First-principles data

Calculations on GaLuF₆ in R3̄ with DFT-HSE06 (remark: doubtful) yield a hole mass (harmonic mean over directions) of 5.392 m_e. Calculations on Sn₃CdMg₂O₆ in Cm (strained +4.5% in shear between [100] and [010]) with HSE06+D3 yield a mean electron mass of 0.29 m_e. Calculations on CoMn₃W₂ in R3̄m (cell parameters taken from Nb₂Mn₃Co) with DFT (LDA) yield a calculated band gap of 0.00 eV. Calculations on Si₂Te₅ in C2/m with PET-MAD-S 1.6 (machine-learned potential) yield a shear modulus (Hill average) of 12.06 GPa, a Young's modulus (Hill average) of 29.48 GPa, a Poisson's ratio (Hill average) of 0.222, a longitudinal speed of sound in a polycrystal of 2.572 km/s, a transverse speed of sound in a polycrystal of 1.537 km/s and an elastic Debye temperature of 159.1 K. Calculations on Rb₃SbSeTe₃ in R3m with DFT-HSE06 yield a mean electron mass of 0.61 m_e. With BLYP, we obtain for CoPt₂TiGe₂ in P6̄m2 (at a pressure of 9 GPa) a net moment of 0.11 μB/atom. With MACE-MPA-0 (machine-learned potential), we obtain for HgLi₂SiSe₃Te in Cc an energy of formation of -0.66 eV/atom. Calculations on TiSnS4 in I-4 with DFT-PBEsol yield a hole mass (harmonic mean over directions) of 0.775 m_e. With r2SCAN+D3(BJ), we obtain for CdAl2SnO6 in P-3m1 (+1% biaxial strain in the (0001) plane) an energy relative to the unstrained cell of 1.437 meV/atom and a mean in-plane stress, positive in tension of 1.490 GPa. Calculations on Ni₂ZrAs₂ in I4/mmm with DFT-r2SCAN yield an energy of formation of -0.58 eV/atom. Calculations on Sr2ZrHfO6 in Fm-3m with mTASK yield a calculated smallest direct gap of 5.112 eV. With DFT-r2SCAN, we obtain for Ni₂CoTi₂Si₄ in P3̄m1 a bulk modulus of 167 GPa. With mBEEF, we obtain for Tl₂AsGeH in P2₁/m a density of states within about 0.2 eV of the Fermi level of 0.182 states/eV per atom. With optB88-vdW, we obtain for Mn₂CaTl₂Te₄ in C2/m a net moment of 0.00 μB/atom. With DFT-PBEsol, we obtain for Ba3Lu2S6 in I4/mmm an onset of strong absorption (10 per μm) of 2.893 eV, a reflectance at 589 nm of 22.75 %, a refractive index at 589 nm of 2.821, an extinction coefficient at 589 nm of 0.086, a refractive index at 193 nm of 2.088 and an extinction coefficient at 193 nm of 1.531. With optB88-vdW, we obtain for Zr₂LaNaO₆ in P4/mmm a volume of 14.0 Å³/atom. Calculations on AsSb in P63mc with HSE06+D3(BJ) yield a density of states within about 0.2 eV of the Fermi level of 0.316 states/eV per atom and a mean Fermi velocity of 4.395 10⁵ m/s. Calculations on Sn₃AgAu₄Ca₂ in P4̄m2 with r2SCAN-L yield a calculated band gap of 0.00 eV. With MACE-MPA-0 (machine-learned potential), we obtain for NiPd₄Fe₄ in I4/mmm (remark: without LO-TO splitting) a top optical phonon of 218 cm-1. With DFT-PBEsol, we obtain for Ru₂V₂Ti₂ZrHf in P4̄m2 a density of states within about 0.4 eV of the Fermi level of 1.059 states/eV per atom and a largest spin moment on one atom of 1.644 μB. Calculations on Al₄InAs₄Sb in I4̄m2 (cell parameters taken from GaAl₄As₄Sb) with DFT-r2SCAN yield a mean distance to the nearest neighbour of 2.473 Å and a mean distance from the In site to its 4 nearest neighbours of 2.585 Å. Calculations on Pt3PdSe8 in R-3m (+3.6% shear strain between [11-20] and [0001]) with r2SCAN-L yield a density of states within about 0.4 eV of the Fermi level of 0.151 states/eV per atom. Calculations on PtCoCd₂N in P4/mmm with RPA@r2SCAN yield an energy of formation of 0.20 eV/atom. Calculations on a sheet of Sb2S3 (+0.8% uniaxial strain along a shortest lattice vector) with PBEsol+D3 yield an electron affinity of 4.32 eV. Calculations on Zn₂Pt₂La in I4/mmm with DFT-PBEsol yield a lowest optical phonon at the zone centre (negative if imaginary) of 70.36 cm⁻¹. Calculations on RhHf₃ in Pm3̄n with MS-B86bl yield an energy of formation of -0.35 eV/atom. Calculations on Ga₄AgCuPt₂ in Pm with MACE-MPA-0 (machine-learned potential) yield a volume of 16.7 Å³/atom. With SOGGA11, we obtain for Zr2AgNi3In2 in P-4m2 (+1.5% uniaxial strain along [001]) a density of states within about 0.2 eV of the Fermi level of 0.733 states/eV per atom, an energy relative to the unstrained cell of 0.334 meV/atom and a uniaxial stress, positive in tension of 0.764 GPa. Calculations on Pt₆TiY in P4/mmm with DFT-HSE06 yield a lowest optical phonon at the zone centre (negative if imaginary) of 84.36 cm⁻¹. Calculations on Sn₂Ni₃Co in P3̄m1 (-3.6% equibiaxial strain in (0001)) with r2SCAN+rVV10 yield a calculated band gap of 0.00 eV. Calculations on Ni₃MnS₄ in P4̄3m with PET-OMat-S (machine-learned potential) yield a longitudinal speed of sound in a polycrystal of 4.277 km/s, a transverse speed of sound in a polycrystal of 2.248 km/s and an elastic Debye temperature of 289.9 K. Calculations on tetragonal GaAgS₂ (+3.6% biaxial (100) strain at constant perpendicular cell length) with DFT-PBEsol yield an onset of strong absorption (10 per μm) of 2.209 eV, a reflectance at 589 nm of 27.36 %, a refractive index at 589 nm of 3.137, an extinction coefficient at 589 nm of 0.400, a refractive index at 193 nm of 2.261 and an extinction coefficient at 193 nm of 1.954. In the lab, unstrained GaAgS2 (chalcopyrite, I-42d) shows a refractive index of 2.4 (mid-infrared).